Simulation summary

At the HSE06 ΔSCF on r²SCAN+rVV10 geometries level, a Pt atom (bonded to 4 C, and to 2 Ge of the surface) of intact adsorbed Pt(MeCp)Me3 on bare Ge(100) p(2×2) surface with tilted dimers (at a coverage of 0.78/nm²) (remark: not checked against measurements; partly dissociated, with a bond stretched by over 18%; at best metastable, as a reacted form is lower; less sure for a transition metal in a compound) shows a core-level Pt 4f7/2 binding-energy shift (relative to Pt bonded to 8 C in gaseous Pt(MeCp)Me3) of -1.35 eV.

At the r²SCAN ΔSCF on r²SCAN+rVV10 geometries level, a Pt atom (in C8H13Pt; bonded to 4 C, and to N and Ga of the surface) of reacted Pt(MeCp)Me3 (split into C8H13Pt (on Ga and N) and CH3 (on Ga)) on bare, unpassivated (10-10) GaN (at a coverage of 1.01/nm²) (remark: not checked against measurements; other products may be lower; less sure for a transition metal in a compound) shows a core-level Pt 4f7/2 binding-energy shift (relative to Pt bonded to 8 C in gaseous Pt(MeCp)Me3) of -0.99 eV, an initial-state part of the Pt 4f7/2 shift (relative to Pt bonded to 8 C in gaseous Pt(MeCp)Me3) of 0.65 eV and a final-state (screening) part of the Pt 4f7/2 shift (relative to Pt bonded to 8 C in gaseous Pt(MeCp)Me3) of -1.64 eV.